Calculated properties

Ca₃SnTe₄ in Pm-3m, No. 221 was studied in GGA-PBEsol (remark: doubtful), where its mixing enthalpy with respect to Fm-3m SnTe and Fm-3m CaTe equals 18.85 meV/atom.